DFT-PBE gives hexagonal MoP (P = 10 GPa) a density of states within about 0.2 eV of the Fermi energy of 0.371 states/eV per atom and a ⟨v$_F$⟩ of 6.445 10⁵ m/s.

Experimentally, Fe0.5Ni0.5 (alloy, Fm-3m) has an ordered moment of 2.54 μB (single crystal, for Fe, 300 K, disordered, neutron scattering). DFT-PBE predicts that FeNi (Pm$\bar{3}$m, cubic) has a density of states within about 0.2 eV of the Fermi energy of 1.573 states/eV per atom, a degree of spin polarisation around E$_F$ of -80.68 %, a maximum site-projected spin moment of 2.791 μB and a ΔE (vs. P4mm phase) of 114.1 meV per atom.

DFT-r2SCAN gives AsTi (Fm$\bar{3}$m, cubic) ((001) in-plane biaxial strain of -4.5%) a density of states within about 0.2 eV of the Fermi energy of 0.681 states/eV per atom, a ⟨v$_F$⟩ of 4.955 10⁵ m/s, an E$_{strained}$ − E$_{unstrained}$ of 84.84 meV per atom and an average in-plane stress (tensile positive) of -18.97 GPa.

DFT-r2SCAN predicts that Ag$_3$Ga (Pm$\bar{3}$m, cubic) has a density of states within about 0.2 eV of the Fermi energy of 0.300 states/eV per atom and a ⟨v$_F$⟩ of 12.00 10⁵ m/s.